{"compound": "reaction TaF4(NCO)⁺(g) → TaF4(g) + NCO⁺(g)", "method": "ωB97M-V//ωB97X-D3(BJ)", "remark": "not checked against measurements", "E_diss at 0 K [eV]": 5.35}
{"compound": "Ba-Pb compound Ba3Pb5", "space_group": "#63", "system": "r²SCAN geometry, b < a < c setting", "method": "HSE06 hybrid DFT", "ballistic conductance per unit area across the (001) plane [×10¹⁵ S/m²]": 0.203, "ballistic conductance per unit area across the (100) plane [×10¹⁵ S/m²]": 0.173, "ballistic conductance per unit area across the (010) plane [×10¹⁵ S/m²]": 0.206, "ballistic conductance per unit area across the (110) plane [×10¹⁵ S/m²]": 0.201, "ballistic conductance per unit area across the (101) plane [×10¹⁵ S/m²]": 0.183, "ballistic conductance per unit area across the (011) plane [×10¹⁵ S/m²]": 0.208}
{"compound": "amorphous InGaZnO4", "system": "O atom (bonded to 2 In and 1 Zn at 1.85 to 2.09 Å), defect-free, quenched sample 7", "method": "HSE06 on r2SCAN geometries", "remark": "such values missed their lab check; a learned potential made the glass", "¹⁷O quadrupolar coupling constant C_Q [MHz]": 3.79}
{"compound": "clean Cu(111)", "system": "surface Cu atom (bonded to 9 Cu, and to I of the adsorbate; level with the adsorbate-free surface's top heavy atom; one of 2 alike) beside intact adsorbed EtI, coverage = 1.14/nm2", "method": "PBEsol ΔSCF on r2SCAN+rVV10 geometries", "remark": "its lab check passed, but had no case like this", "binding energy of the Cu 2p3/2 photoemission line (zero at the Fermi level, calibrated using one measured line) [eV]": 932.70, "Cu 2p3/2 core-level shift with respect to the substrate line [eV]": -0.11}